DFT results

According to RPBE ΔSCF on r2SCAN+rVV10 geometries, a surface Cu atom (bonded to 8 Cu, and to C of the adsorbate; level with the adsorbate-free surface's top heavy atom; one of 4 alike) beside reacted W(CO)6 (split into C5O5W (on Cu) and CO (on Cu)) on clean Cu(100) (surface coverage 0.99 nm⁻²) (remark: its lab check passed, but had no case like this; other products may be lower) has a binding energy of the Cu 2p3/2 photoemission line (zero at the Fermi level, calibrated using one measured line) of 932.89 eV and a Cu 2p3/2 binding energy shift relative to the substrate peak of 0.08 eV.